DFT results

| crystal | space group | case | functional | workfunction [eV] |
|---|---|---|---|---|
| (110) L21 InPd₂Tm surface | - | - | r2SCAN meta-GGA | 3.8 |
| (010) In₈Pt₃ surface | Cmmm | - | DFT (PBE) | 3.7 |
| Ca2RhSi3 | P6/mmm | (20-21) surface | r2SCAN meta-GGA | 3.8 |
| (111) LuLa₃ surface | Pm-3m | - | DFT (PBE) | 3.2 |
| (100) rock salt LuTe surface | Fm-3m | - | DFT (PBE) | 3.3 |
| (110) InAcSi surface | I4₁md | - | r2SCAN meta-GGA | 3.4 |
| (0001) AuBaSb surface | P6₃/mmc | - | DFT (PBE) | 1.4 |
| CaPd2Sb | Fm-3m | (110) surface | r2SCAN meta-GGA | 3.0 |
| LiBa3N | P63/mmc | (11-20) surface | DFT (PBE) | 2.5 |
| (100) NaCl-type LaO surface | - | - | DFT (PBE) | 2.2 |
| (01-12) Au₃P₂ surface | R-3m | - | r2SCAN meta-GGA | 5.1 |
| Ru2Si | Pnma | (001) surface | r2SCAN meta-GGA | 4.6 |
| La2RuTl | P4/mmm | (110) surface | r2SCAN+rVV10 | 2.8 |
| (111) NiPrH₃ surface | Cmcm | - | r2SCAN meta-GGA | 3.2 |
| Ta2Os | I4/mmm | (103) surface | r2SCAN meta-GGA | 4.6 |
| CeSi | Cmcm | (010) surface | DFT (PBE) | 2.3 |